Computed values

r2SCAN+rVV10 run on AsCaZn (C2/m, no. 12), (010) slab, d_slab = 10.5 Å finished: surface formation energy = 0.84 J m⁻²
PET-MAD-S 1.6 (machine-learned potential) run on PoZr (P63/mmc, no. 194), (10-10) slab, d_slab = 13.0 Å finished: surface formation energy = 0.31 J m⁻²
r²SCAN run on GaIn2Mg5 (I4/mmm, no. 139), (100) slab, d_slab = 4.5 Å finished: surface formation energy = 0.64 J m⁻²
HSE run on BeP2 (P41212, no. 92), (001) slab, d_slab = 12.7 Å finished: surface formation energy = 0.79 J m⁻²
r²SCAN run on IrMg3Pt2Y3 (P-62m, no. 189), (10-10) slab, d_slab = 12.6 Å finished: surface formation energy = 1.24 J m⁻²
MACE-MPA-0 (machine-learned potential) run on CrRu3 (Pmmn, no. 59), (100) slab, d_slab = 8.4 Å finished: surface formation energy = 2.33 J m⁻²
GGA-PBEsol run on MoPd12 (Im-3, no. 204), (001) slab, d_slab = 3.7 Å finished: surface formation energy = 2.05 J m⁻²
DFT-LDA run on M-O4TaY (C2/c, no. 15), (110) slab, d_slab = 4.7 Å (remark: doubtful: it includes the strain energy of another functional's geometry) finished: surface formation energy = 1.35 J m⁻²